Within DSH, the neutral oxygen vacancy (next to 1 As) in stillwellite-type BaBAsO$_5$ (periodic cell with 24 atoms) is found to have a calculated widest gap in the density of states around E$_F$ of 7.572 eV and a calculated highest occupied to lowest unoccupied eigenvalue gap of 7.572 eV.
the (110) monoclinic Ba$_2$Ca$_3$Ag$_2$ surface (C2/m) (d$_{slab}$ = 12.6 Å) was studied in LDA, where its WF equals 2.8 eV.